According to r²SCAN+D4, the (001) surface of HfSe in P4/nmm has a work function of 3.36 eV. According to r2SCAN, a (312)-oriented Al3Co2Mn5V2 surface in Immm, orthorhombic has a work function of 4.65 eV. According to r2SCAN, the (150) surface of TiV2B4 in Immm has a work function of 4.65 eV. At the r2SCAN level, a (010)-oriented Mo3Ta surface in Imma, orthorhombic shows a work function of 4.54 eV. According to r2SCAN, a (001)-oriented SrLi2O surface in P4/nmm, tetragonal has a work function of 2.66 eV. At the r2SCAN level, a (101)-oriented β1-ZnNi surface (NM calculation) shows a work function of 4.85 eV. At the r2SCAN level, a (31-2)-oriented MoZr5 surface in C2/m, monoclinic shows a work function of 4.03 eV. At the r2SCAN level, a (112)-oriented WNb3 surface in Pmma, orthorhombic shows a work function of 4.59 eV. At the r2SCAN level, the (20-21) surface of Nb3MoB8 in P6/mmm shows a work function of 4.46 eV. At the r²SCAN+rVV10 level, a (10-1)-oriented Hf3ScS6 surface in C2/m, monoclinic shows a work function of 3.99 eV. At the r2SCAN level, a (0001)-oriented TiGe2 surface in P6222, hexagonal shows a work function of 4.09 eV. According to r²SCAN+rVV10, a (105)-oriented In2Cs2Sb2I surface in I4/mmm, tetragonal has a work function of 3.41 eV.